Calculated properties

We ran PET-OMat-S (machine-learned potential) on Zr2Al (space group I4/mcm) and found that its lowest optical phonon at the zone centre (negative if imaginary) is 79.45 cm⁻¹.
We ran LDA on PtReHfSe6 (space group P3m1) and found that its magnetic moment is 0.08 μB/atom.
We ran PBEsol on Cd3ZnBe2Te6 (space group P1) and found that its mean electronic relative permittivity is 8.560 and its long-wavelength refractive index (mean over directions) is 2.926.
We ran PET-OMat-S+D3(BJ) (machine-learned potential) on In4NSbPAs (space group Cm) and found that its volume is 25.3 Å³/atom.
When AgCoBa2C (space group P4/mmm) (at 6 GPa) is calculated with HSE06 (remark: without LO-TO splitting), the highest zone-center phonon is 702 cm-1.
When Ag4SrBa3Se6 (space group Cm) (-0.5% biaxial strain in the (100) plane) is calculated with HSE06, the volume is 27.9 Å³/atom.
When Ga5PtSc3 (space group P-62m) is calculated with r²SCAN+D3(BJ), the density of states within about 0.2 eV of the Fermi level is 0.224 states/eV per atom.
When Li2SrPbSb2 (space group P-3m1) is calculated with HSE06, the formation energy is -0.72 eV/atom.